Calculated properties

PBE+D3(BJ) gives the neutral H_{i} defect in ordered Zr0.5Hf0.5SSe in P-3m1 (cell size N_atoms = 24) a maximum host-atom displacement Δr_max of 0.100 Å. PBE+D3(BJ) predicts that the neutral Te_{Se} defect (site 1 of 6) in ordered Sb2Se1.5Te1.5 in Pm (cell size N_atoms = 40) has a maximum host-atom displacement Δr_max of 0.117 Å. DFT-PBEsol gives the neutral P_{i} defect in In3P2As in P-3m1 (cell size N_atoms = 24) a maximum host-atom displacement Δr_max of 0.636 Å. DFT-r2SCAN predicts that the neutral V_{Hf} defect (site 2 of 3) in ordered Hf1.5Zr0.5Mo0.5W0.5N3 in R3 (cell size N_atoms = 48) (remark: doubtful: the cell's symmetry or starting geometry may have kept it from a lower structure) has a maximum host-atom displacement Δr_max of 0.299 Å. DFT-r2SCAN gives the neutral Cu_{i} defect in ThOS in P4/nmm (cell size N_atoms = 24) a maximum host-atom displacement Δr_max of 0.054 Å. rev-vdW-DF2 gives the neutral Te_{i} defect in ordered MoS0.25Te1.75 in P3m1 (cell size N_atoms = 36) (remark: doubtful: a label or description may not fit the structure that was computed) a maximum host-atom displacement Δr_max of 1.744 Å. DFT (LDA) predicts that the neutral Cu_{i} defect in ordered Ga0.5In0.5As0.5Sb0.5 in P3m1 (cell size N_atoms = 36) has a maximum host-atom displacement Δr_max of 0.080 Å. DFT-PBEsol gives the neutral H_{i} defect in rock-salt VC in Fm-3m (cell size N_atoms = 32) a maximum host-atom displacement Δr_max of 0.151 Å. DFT-PBE gives the neutral C_{i} defect in spherocobaltite (CoCO3) (cell size N_atoms = 40) a maximum host-atom displacement Δr_max of 0.748 Å. DFT-PBEsol predicts that the neutral Li_{i} defect in Al2Ga2SiO8 in C2/m (cell size N_atoms = 39) has a maximum host-atom displacement Δr_max of 0.188 Å. DFT-PBEsol predicts that the neutral Ge_{i} defect in ordered Ge0.125Si0.875 in R3m (cell size N_atoms = 32) has a maximum host-atom displacement Δr_max of 1.448 Å. DFT-PBEsol gives the neutral O_{i} defect in NbTiPb2O6 in P4/mmm (cell size N_atoms = 30) a maximum host-atom displacement Δr_max of 1.056 Å.